DFT results

* amorphous HfO2 with 6.7 OH per nm², reaction O-H* + Hf(OtBu)4 → O-Hf(OtBu)3* + tBuOH (Hf(OtBu)4 = tetrakis(tert-butoxo)hafnium) at a full inhibitor layer of butanethiol (bound by BuSH + OH* → C4H9S* + H2O; 3.3 per nm²), 1.19 nm² cell: rev-vdW-DF2//r²SCAN+rVV10 (remark: not checked against measurements; a surface atom is drawn up, over an unknown barrier; an unconfirmed saddle; crowded by its periodic images; one patch of a glass that a learned potential made) activation barrier (from the adsorbed state) 1.78 eV
* an O vacancy with added S near the interface of amorphous SiO2 on amorphous InGaZnO4, 0.8 Å into the amorphous InGaZnO4 from interface 1: HISS (remark: one site in one model; shallow levels aren't counted; includes a wider rearrangement of the stack) stable charge with the Fermi level at the VBM of amorphous InGaZnO4 4 e, stable charge with the Fermi level at the CBM of amorphous InGaZnO4 0.00 e
* strontium-doped HfO2 in the polar Pca2_1 phase, Sr on 3.12% of cation sites with compensating V_O on 1.56% of O sites, (111) film at -1% biaxial strain, one quasi-random Hf31SrO63 cell: PBEsol (remark: not checked against measurements) mean static permittivity (at fixed strain) 21.7, static permittivity normal to the film (at fixed strain) 22.9, mean optical permittivity 5.09, static permittivity along the long axis a (at fixed strain) 19.6, static permittivity along b (at fixed strain) 23.2, static permittivity along the polar axis c (at fixed strain) 22.4
* amorphous InGaO_x (In/Ga = 1/1), O atom (bonded to 1 In and 3 Ga; to 1 In and 2 Ga without the defect; 2.91 Å from the defect) at interstitial H (charge -1; as a hydroxyl; nearest metals Ga at 2.5 Å, Ga at 2.5 Å, Ga at 2.5 Å, In at 2.5 Å and Ga at 3.1 Å): r2SCAN (remark: such values missed their lab check; a learned potential made the glass; metals trap two of the electrons, and in HSE06 such forms are almost never as stable as charge +1; includes a lasting rearrangement of the glass) quadrupole coupling C_Q of ¹⁷O -2.03 MHz, field-gradient asymmetry η 0.73
* the aqueous cleavage of the Si-O bond of Si(CH3)(OH)2-OH (a cluster model of a low-k organosilicate) by HF with H3O⁺, 3 further explicit waters, etchant at 1 mol/L, its parts already together, associative path: r²SCAN-D4/SMD//B3LYP-D4 (remark: this method missed its lab check; the change with temperature is unreliable) log10 of the Eyring rate per bond in s⁻¹ (80 °C, 1 mol/L of preassociated etchant) 2.4
* C (Fd-3m), vacancy of C next to a vacancy of C, charge 0, spin 1, about C2 symmetry, nucleus: C with 4 C at 1.54 to 1.55 Å, 2.43 Å from the atom with the most spin, mean of 2 alike: PBEsol on HSE06 geometries (remark: the ground state is unsure; may be spin-contaminated) isotropic ¹³C hyperfine coupling a 8.56 MHz, axial ¹³C hyperfine coupling b (A∥ = a + 2b) 1.20 MHz, net spin on the atom (in its Voronoi cell) 0.019 electrons
* C2 on Mo(321): rev-vdW-DF2 net Bader charge on the adsorbate -1.53 e, work function change on adsorption (one adsorbate per 1.11 nm²) 0.14 eV, highest harmonic wavenumber of the adsorbate 1252 cm-1
* Sn on Mo's site beside a vacancy of S in free-standing monolayer 2H-MoS2: dielectric-dependent range-separated hybrid r²SCAN (remark: such values missed their lab check) transition level above valence band (-1/-2) 2.49 eV, transition level below conduction band (-1/-2) 0.26 eV, transition level relative to the vacuum level (-1/-2) -4.17 eV
* gaseous Ru(acac), name: (acetylacetonato)ruthenium: CCSD(T)//ωB97X-D3(BJ) (remark: not checked against measurements; not a one-electron transition, so may not be a spectrum's first strong band) anion vertical detachment energy 1.01 eV
* Au1 Ge1 Lu1 (No. 186), r2SCAN structure: r²SCAN + SOC ballistic conductance per area (across the (0001) plane) 0.0417 ×10¹⁵ S/m², ballistic conductance per area (across the (10-10) plane) 0.0602 ×10¹⁵ S/m², ballistic conductance per area (across the (11-20) plane) 0.0620 ×10¹⁵ S/m², ballistic conductance per area (across the (10-11) plane) 0.0576 ×10¹⁵ S/m²
* interstitial H in amorphous In-Ga-Zn-O with an In:Ga:Zn atomic ratio of 3:1:2, mean over sites, Fermi level at the conduction band minimum, against ½H2: r2SCAN (remark: a learned potential made the glass; not checked against measurements; some of its traps are shallow in r2SCAN, and may ionise in a larger cell) formation energy (charge -1) 1.05 eV
* clean (0001) surface of ruthenium, reaction Ta(NMe2)5 → Ta(NMe2)4* + NMe2* (Ta(NMe2)5 = pentakis(dimethylamido)tantalum) at a full inhibitor layer of aniline (bound by aniline → C6H6N* + ½ H2; 1.9 per nm²), less one molecule per cell,, 1.57 nm² cell, gas at 10 Pa: transition-state theory on rev-vdW-DF2//r²SCAN+rVV10 (remark: not checked against measurements; an unconfirmed saddle; the product can fall back, so it assumes a further step that takes 1 s; with estimated vibrations) log10 of the net rate per site in s⁻¹, ignoring competing reactions (150 °C) -4.8, log10 of the net rate per site in s⁻¹, ignoring competing reactions (250 °C) -7.5, log10 of the net rate per site in s⁻¹, ignoring competing reactions (350 °C) -9.4
* gas-phase EI fragmentation ZrClBr + e⁻ → [ZrBr]⁺ + Cl + 2e⁻: r²SCAN-D4//ωB97X-D3(BJ) (remark: not checked against measurements) thermochemical threshold energy at 0 K 11.89 eV
* diamond cubic Si (Fd-3m), Zn on Si's site next to interstitial Cu, charge 0, spin 1/2, about Cs symmetry, nucleus: Si with 3 Si at 2.34 to 2.36 Å, 1 Zn at 2.42 Å and 1 Cu at 2.64 Å, 3.93 Å from the atom with the most spin: DD-PBE0 on HSE06 geometries net spin on the atom (in its Voronoi cell) 0.005 electrons
* clean (111) surface of copper, RuO4 adsorbed on a full inhibitor layer of pyridine (bound by pyridine → C5H4N* + ½ H2; 4.7 per nm²), 1.48 nm² cell: transition-state theory on optB88-vdW//r²SCAN+rVV10 (remark: not checked against measurements; the inhibitors move aside, over an unknown barrier; with estimated vibrations) Arrhenius activation energy of molecular desorption (250 °C) 1.84 eV, log10 of the rate constant of molecular desorption in s⁻¹ (150 °C) -4.9, log10 of the rate constant of molecular desorption in s⁻¹ (250 °C) -0.7, log10 of the rate constant of molecular desorption in s⁻¹ (350 °C) 2.2
* gas-phase dissociative ionization e⁻ + AlH2(NHMe) → AlH2 + NHMe⁺ (rearranged) + 2 e⁻: B2GP-PLYP-D3(BJ)//ωB97X-D3(BJ) (remark: not checked against measurements) thermochemical threshold energy at 0 K 10.29 eV
* Mo substituting for Cu at the (101)[010] symmetric tilt grain boundary in θ-CuAl2, 4.34 solute atoms per nm²: r²SCAN + Landauer transport (remark: this method missed its lab check on pure metals' clean boundaries; a lower structure of the clean boundary exists; the solute changed the boundary's structure; may not be converged) specific resistance added to the clean boundary's 2.02 fΩ m², specific resistance 2.68 fΩ m², mean electron reflection probability 72.4 %, Landauer conductance per area 0.2697 ×10¹⁵ S/m²
* low-density amorphous InGaZnO4 (5.24 g/cm³), Zn atom (bonded to 4 O; 2.16 Å from the defect) at an O vacancy holding one H (charge +1; as H on metal; the missing O was bonded to 2 In and 2 Zn; nearest metals In at 2.0 Å, Zn at 2.2 Å, In at 2.2 Å, Zn at 2.3 Å and Ga at 3.4 Å): LAK on r²SCAN geometries (remark: such values missed their lab check; a learned potential made the glass) quadrupole coupling C_Q of ⁶⁷Zn 39.0 MHz
* amorphous indium gallium zinc oxide with an atomic ratio of In:Ga:Zn = 5:1:3, In atom (bonded to 6 O at 2.16 to 2.40 Å), defect-free, quenched sample 1: LAK on r²SCAN geometries (remark: such values missed their lab check, which had only other elements; a learned potential made the glass) quadrupole coupling C_Q of ¹¹⁵In 156 MHz
* GaH3⁻(g) → GaH2(g) + H⁻(g): ωB97M-V//ωB97X-D3(BJ) (remark: not checked against measurements) dissociation energy at 0 K 2.89 eV
* ZrCp2Me2 adsorbed on α-cristobalite SiO2(101) with 4.9 single silanols per nm², coverage 0.61 per nm², intact: r²SCAN+rVV10 net Bader charge on the adsorbate 0.03 e, vacuum level shift on adsorption -0.04 eV
* gas-phase reaction LaH3 + NH3 → LaH2(NH2) + H2: PBE0-D3(BJ) magnitude of the transition state's imaginary frequency 1106 cm-1, N-H distance in the transition state (breaking bond) 1.365 Å, La-H distance in the transition state (breaking bond) 2.312 Å, H-H distance in the transition state (forming bond) 1.024 Å, La-N distance in the transition state (forming bond) 2.387 Å
* amorphous Si2N2O surface model with NH2, OH and NH groups at respective areal densities of 1.7, 3.4 and 3.4 nm⁻², reaction O-H* + GeH4 → O-GeH3* + H2, 1.18 nm² cell: HSE06-D3(BJ)//r²SCAN+rVV10 (remark: not checked against measurements; its edge-sharing tetrahedra may be unusually reactive; one patch of a glass that a learned potential made; the slab has a lower form) reaction energy (from the separated reactants to the adsorbed products) -0.24 eV, reaction energy (from the separated reactants to the separated products) -0.16 eV, desorption energy of the gaseous product 0.08 eV
* C54 TiSi2 (Fddd), Ru migration by the vacancy mechanism, path: the lowest for long-range travel along one line, on Ti's site, paired with a vacancy of Ti: PBEsol (remark: a rival form or path lies close; not checked against measurements) migration barrier at a hydrostatic volume change of -1.5% 4.386 eV, migration barrier at a hydrostatic volume change of +1.5% 4.143 eV, migration barrier at -2% biaxial strain in the (001) plane 4.467 eV, migration barrier at +2% biaxial strain in the (001) plane 3.968 eV, migration barrier at -1% strain under uniaxial stress along [100] 4.320 eV, migration barrier at +1% strain under uniaxial stress along [100] 4.198 eV